Simulation summary

## Nb2CN [P3m1]
DFT-PBE results
density of electronic states g(E) within roughly 0.2 eV on either side of the Fermi level: 0.698 states/eV per atom

## 2H-PbI2, nanosheet, 1 layer
PET-MAD-S 1.6+D3(BJ) (machine-learned potential) results
formation energy from the elements: -0.93 eV/atom

## HfTiCSi(100) surface [Pmn21], 7.6 Å film
DFT-PBEsol results
surface energy per unit area: 2.04 J/m2

## NbVN2(11-20) surface [P3m1], 6.1 Å film
DFT-PBEsol results
mean distance to the closest neighbouring atom: 1.885 Å
slab thickness between the outermost nuclei: 4.858 Å
smallest interatomic separation: 1.784 Å

## rock-salt InN(001) surface, 14.0 Å film
DFT (LDA) results
remark: doubtful
density of electronic states g(E) within roughly 0.2 eV on either side of the Fermi level: 0.080 states/eV per atom

## In3Ga2P2As3 [R3m]
SevenNet-l3i5 (machine-learned potential) results
formation energy from the elements: -0.26 eV/atom

## Hf3TiC4(110) surface [P4/mmm], 11.4 Å film
DFT-PBEsol results
surface energy per unit area: 1.88 J/m2

## GaAlP2(11-20) surface [P3m1], 5.8 Å film
LAK results
electron affinity: 4.41 eV